{"compound": "La1 Sn6 Ta6", "space_group": "#191", "system": "neutral Sn monovacancy (VSn) (site 1 of 3), 26-atom supercell", "method": "HSE12", "DOS within ~0.4 eV of EF [states/eV per atom]": 0.369}
{"compound": "Al1 As2 B6 In1 Sb6", "space_group": "#42", "method": "LAK", "DOS within ~0.4 eV of EF [states/eV per atom]": 0.065}
{"compound": "Ti5Co3Al2", "space_group": "P4/mmm", "system": "(110) surface, 4.0 Å film", "method": "GGA-PBEsol", "average nearest-neighbor distance [Å]": 2.459, "geometric slab thickness excluding atomic radii [Å]": 2.209, "smallest interatomic separation [Å]": 2.319}
{"compound": "Ba2SrSeO6", "space_group": "Fm-3m", "method": "r2SCAN+SOC", "computed direct band gap [eV]": 3.593}